First-principles data

Compound & Symmetry & System & Functional & Remark & Highest phonon wavenumber at q = 0 (without LO–TO splitting) [1/cm] \\
\hline
trigonal Sn3SSe5 & P3m1, No. 156 & pressure: 2 GPa & rVV10 & without LO-TO splitting & 284 \\
CaTiO3 & R-3 & on the lattice of CaZrO3 & DFT (PBEsol) & without LO-TO splitting & 630 \\
ThOHI & R-3m & - & SevenNet-0+D3(BJ) (machine-learned potential) & without LO-TO splitting & 1176 \\
tetragonal TiPtAg & P4/nmm, No. 129 & - & DFT (r2SCAN) & without LO-TO splitting & 258 \\
cubic Fe3Ge & Pm-3n, No. 223 & - & DFT (PBEsol) & without LO-TO splitting & 365 \\
trigonal ZrCo2P2 & P-3m1, No. 164 & pressure: 1.5 GPa & hybrid DFT (HSE06) & without LO-TO splitting & 425 \\
Pb7Si & P-43m & - & DFT (PBEsol) & without LO-TO splitting & 253 \\
Ca4Ga6O13 & I-43m & - & HSE12s & without LO-TO splitting & 782 \\
rhombohedral Be3Zn2S3Se2 & R3m, No. 160 & - & PET-OMat-S (machine-learned potential) & without LO-TO splitting & 593 \\
tetragonal BaPtAuGe2 & I-4m2, No. 119 & - & hybrid DFT (HSE06) & without LO-TO splitting & 186 \\
orthorhombic MoPt & Pmma, No. 51 & - & DFT (PBEsol) & without LO-TO splitting & 227 \\
rhombohedral MgGe3S2Se2 & R-3m, No. 166 & - & DFT (r2SCAN) & without LO-TO splitting & 270 \\
rhombohedral magnesium telluride & R3m, No. 160 & - & DFT (r2SCAN) & without LO-TO splitting & 272 \\
orthorhombic HfPb2GeO8 & Pmmm, No. 47 & - & DFT (PBEsol) & without LO-TO splitting & 758 \\
tetragonal SrZn2InSi & I4mm, No. 107 & - & PET-OMat-S (machine-learned potential) & without LO-TO splitting & 272 \\
orthorhombic GaB2As2Sb & Imm2, No. 44 & - & PET-OMAD-S (machine-learned potential) & without LO-TO splitting & 637 \\